Simulation summary

interstitial Bi in amorphous Ta$_2$N, seeded in the largest open-volume sites and relaxed, site-averaged / DFT (r2SCAN) (remark: this method missed its lab check; a learned potential made the glass; an estimate, as the glass settled further at some sites; single hops understate the barrier to diffusion) / solution energy at the easiest hop's saddle (against bulk Bi) 4.01 eV
an extra Ga atom in amorphous W2C, relaxed from the largest voids, mean over sites / RPBE on r²SCAN geometries (remark: the same calculation in r2SCAN missed its lab check; a learned potential made the glass; an estimate, as the glass settled further at some sites; other atoms move most in some hops; single hops understate the barrier to diffusion) / solution energy at the easiest hop's saddle (against bulk Ga) 3.35 eV